Simulation summary

Formula	Symmetry	System	Theory	Remark	Result
Ba3Sr2CaPd3Ag3	C2	+1% biaxial strain in the (100) plane	HSE06	-	average DOS within approximately ±0.4 eV of the Fermi level 0.434 states/eV per atom; strain energy per atom 1.114 meV atom⁻¹; ⟨σ_∥⟩ (tension positive) 0.546 GPa
Nb-Mo-Al compound Nb3MoAl4	Pmm2	-	vdW-DF2	-	average DOS within approximately ±0.4 eV of the Fermi level 0.718 states/eV per atom
TiCr2AlC2 (titanium chromium aluminum carbide)	P63/mmc	+2% axial strain along [0001] at fixed cross-section	r²SCAN	-	average DOS within approximately ±0.4 eV of the Fermi level 0.514 states/eV per atom; near-E_F spin polarization 29.02 %; largest local spin magnetic moment μ_spin 1.648 Bohr magnetons
Mo-Co-Ni-Pt compound Mo4Co2NiPt	Pmm2	-	PBEsol	-	average DOS within approximately ±0.4 eV of the Fermi level 0.817 states/eV per atom; polycrystalline shear modulus in the Voigt-Reuss-Hill approximation 126.3 GPa; VRH Young's modulus 330.1 GPa; VRH Poisson's ratio 0.306; longitudinal sound velocity v_l (polycrystalline) 6.173 km/s; transverse wave speed c_T in a polycrystalline solid 3.261 km/s
W-Cr compound WCr10	C2/m	-0.5% isotropic strain within the (010) plane	r²SCAN	-	average DOS within approximately ±0.4 eV of the Fermi level 0.658 states/eV per atom; strain energy per atom 1.108 meV atom⁻¹; ⟨σ_∥⟩ (tension positive) -3.068 GPa
Ni2GaS4 (nickel gallium sulfide)	Fd-3m	-	HSEsol	-	average DOS within approximately ±0.4 eV of the Fermi level 0.561 states/eV per atom
BaCoNi3O8 (barium cobalt nickel oxide)	R-3m	-	WC	-	average DOS within approximately ±0.4 eV of the Fermi level 0.577 states/eV per atom; near-E_F spin polarization 38.69 %; largest local spin magnetic moment μ_spin 0.253 Bohr magnetons
C14 TiCr2	P63/mmc	-0.75% biaxial strain in the (10-10) plane	r²SCAN	-	average DOS within approximately ±0.4 eV of the Fermi level 0.662 states/eV per atom; strain energy per atom 1.612 meV atom⁻¹; ⟨σ_∥⟩ (tension positive) -2.615 GPa
Sc3Sb2Te	C2/m	C2/m order	PBEsol	doubtful: it relaxed to a cell whose proportions differ from the given one's by over 8%	average DOS within approximately ±0.4 eV of the Fermi level 0.433 states/eV per atom; relative energy E_rel (reference: Immm ordering) 0.439 meV atom⁻¹
CuAsTe	Pbcn	-	r²SCAN	-	average DOS within approximately ±0.4 eV of the Fermi level 0.187 states/eV per atom
Al5 Ge4 Rh2 Sn1 Y6	Amm2	-	r2SCAN+D3(BJ)	-	average DOS within approximately ±0.4 eV of the Fermi level 0.340 states/eV per atom
Co2 Ge1 La2 P2 Si1	P21/m	magnetic ordering: ferromagnetic	r²SCAN	-	average DOS within approximately ±0.4 eV of the Fermi level 0.464 states/eV per atom; near-E_F spin polarization 13.13 %; largest local spin magnetic moment μ_spin 0.841 Bohr magnetons
MnNiCd6	I4/mmm	at 12 GPa	r²SCAN	-	average DOS within approximately ±0.4 eV of the Fermi level 0.347 states/eV per atom; largest local spin magnetic moment μ_spin 3.513 Bohr magnetons
La-Ti-Ni compound LaTiNi	Pnma	-	optB88-vdW	-	average DOS within approximately ±0.4 eV of the Fermi level 1.147 states/eV per atom
Mn2C	Pnnm	spins up-up-down-down	HSE12	-	average DOS within approximately ±0.4 eV of the Fermi level 0.234 states/eV per atom; largest local spin magnetic moment μ_spin 2.734 Bohr magnetons
Hf2 Ni2 Pd2 Sb4 Ti1	Pm	at 8 GPa	SG4	-	average DOS within approximately ±0.4 eV of the Fermi level 0.400 states/eV per atom
Al3 As1 B3 N5	Cm	-	rev-vdW-DF2	-	average DOS within approximately ±0.4 eV of the Fermi level 0.091 states/eV per atom
Ta4Te7S	Pm	+4.5% biaxial strain in the (001) plane, other dimensions held	r2SCAN+D3(BJ)	-	average DOS within approximately ±0.4 eV of the Fermi level 0.546 states/eV per atom; strain energy per atom 46.52 meV atom⁻¹; ⟨σ_∥⟩ (tension positive) 5.860 GPa
Ag-Rh-Ir-Al compound Ag3Rh3Ir6Al4	Cm	at 4 GPa	vdW-DF2	-	average DOS within approximately ±0.4 eV of the Fermi level 0.843 states/eV per atom
Sr2HfNiO6 (strontium hafnium nickel oxide)	P4/mmm	P4/mmm site ordering, fraction of unlike pairs = 33%	LDA	-	average DOS within approximately ±0.4 eV of the Fermi level 0.830 states/eV per atom; near-E_F spin polarization -24.83 %; largest local spin magnetic moment μ_spin 0.357 Bohr magnetons
Mn-Pd compound Mn3Pd7	C2/m	spin-restricted	PBEsol	-	average DOS within approximately ±0.4 eV of the Fermi level 1.670 states/eV per atom
UVC2 (uranium vanadium carbide)	Pnma	+2.25% strain applied along the [001] axis	r2SCAN+SOC	-	average DOS within approximately ±0.4 eV of the Fermi level 1.028 states/eV per atom
Ag-Ni-Au compound Ag2NiAu9	C2/m	-	optB86b-vdW	-	average DOS within approximately ±0.4 eV of the Fermi level 0.420 states/eV per atom
HfTa2Pt2S10 (hafnium tantalum platinum sulfide)	C2/m	at 4.5 GPa	r²SCAN	-	average DOS within approximately ±0.4 eV of the Fermi level 0.282 states/eV per atom